Computed values

Calculations on the (112̄0) facet of Pb₂SnSeTe₂ (P3m1) (film thickness 8.9 Å) with HSE06 hybrid DFT yield a computed energy band gap of 1.33 eV.

With r2SCAN meta-GGA, we obtain for a cobalt atom occupying a zinc lattice site in stannite Cu₂ZnSiTe₄ (I4̄2m) (1 in every 4 substituted) a total spin moment m_s of the cell of 3 μB and a highest spin moment of any atom of 2.286 μB.

With HSE06 hybrid DFT, we obtain for a silicon atom occupying an indium lattice site in Ag₂BiInS₄ (Pmn2₁) (1 in every 4 substituted) (remark: doubtful: it includes the strain energy of another functional's geometry) a substitution energy of 0.39 eV.

Calculations on the (100) facet of Ti₂TaNb₈ (C2/m) (film thickness 11.6 Å) with HISS yield a work function φ of 3.45 eV.